{"compound": "quartz-type GeO2", "system": "Y dopant on a Ge site, charge +1, spin 1, about C1 symmetry, nucleus: Ge with 4 O at 1.73 to 1.78 Å, 1.78 Å from the atom with the most spin", "method": "DD-PBE0 on HSE06 geometries", "remark": "a lower, rearranged state exists; the ground state is unsure; the isotropic part lacks core polarization", "isotropic ⁷³Ge hyperfine coupling a [MHz]": 12.6, "axial ⁷³Ge hyperfine coupling b (A∥ = a + 2b) [MHz]": -0.28}
{"compound": "alpha-Ge", "system": "interstitial H next to Sn on a lattice site, at the measured lattice, charge 0, spin 1/2, about C3v symmetry, nucleus: Ge with 1 H at 1.64 Å, 3 Ge at 2.45 Å and 1 Sn at 2.84 Å, 2.84 Å from the atom with the most spin", "method": "r²SCAN on HSE06 geometries", "remark": "this charge is never the stable one; sensitive to the k-mesh; rough, as it's sensitive to the k-mesh; the isotropic part lacks core polarization", "isotropic ⁷³Ge hyperfine coupling a [MHz]": 10.2, "axial ⁷³Ge hyperfine coupling b (A∥ = a + 2b) [MHz]": 1.62}
{"compound": "corundum (Al2O3)", "system": "Ge dopant on an Al site next to a Ca dopant on an Al site, charge -1, spin 1/2, about C3 symmetry, nucleus: Ge with 6 O at 2.02 to 2.05 Å, part of the defect and with the most spin", "method": "HSE06", "remark": "this charge is never the stable one; the isotropic part lacks core polarization", "isotropic ⁷³Ge hyperfine coupling a [MHz]": -1603, "axial ⁷³Ge hyperfine coupling b (A∥ = a + 2b) [MHz]": -2.14}
{"compound": "zinc-blende Si0.5Ge0.5", "system": "interstitial Zn, an ordered alloy, charge +1, spin 1/2, about Td symmetry, nucleus: Ge with 4 Si at 2.40 to 2.47 Å and 1 Zn at 2.83 Å, 2.83 Å from the atom with the most spin, mean of 6 alike", "method": "r²SCAN on HSE06 geometries", "remark": "the isotropic part lacks core polarization", "isotropic ⁷³Ge hyperfine coupling a [MHz]": -12.8, "axial ⁷³Ge hyperfine coupling b (A∥ = a + 2b) [MHz]": -0.27}
{"compound": "HfSiO4", "space_group": "I4_1/amd", "system": "Ge dopant on a Hf site, charge +1, spin 1/2, about C1 symmetry, nucleus: Ge with 6 O at 1.89 to 2.01 Å, part of the defect, 2.91 Å from the atom with the most spin", "method": "PBEsol on HSE06 geometries", "remark": "the isotropic part lacks core polarization", "isotropic ⁷³Ge hyperfine coupling a [MHz]": -0.18, "axial ⁷³Ge hyperfine coupling b (A∥ = a + 2b) [MHz]": 0.02}
{"compound": "wurtzite AlN", "system": "Zn dopant on an Al site next to a Ge dopant on an Al site, charge +1, spin 1/2, about C1 symmetry, nucleus: Ge with 4 N at 1.83 to 1.88 Å, part of the defect, 3.76 Å from the atom with the most spin", "method": "DD-PBE0 on HSE06 geometries", "remark": "the isotropic part lacks core polarization", "isotropic ⁷³Ge hyperfine coupling a [MHz]": 0.80, "axial ⁷³Ge hyperfine coupling b (A∥ = a + 2b) [MHz]": -0.06}
{"compound": "beta-Ga2O3", "space_group": "C2/m", "system": "native O interstitial next to a Ge dopant on a Ga site, charge 0, spin 1/2, on the Ga site with 4 O at a mean 1.84 Å, about C1 symmetry, nucleus: Ge with 5 O at 1.79 to 1.88 Å, part of the defect, 1.88 Å from the atom with the most spin", "method": "HSE06", "remark": "this charge is never the stable one; the isotropic part lacks core polarization", "isotropic ⁷³Ge hyperfine coupling a [MHz]": 9.68, "axial ⁷³Ge hyperfine coupling b (A∥ = a + 2b) [MHz]": -0.34}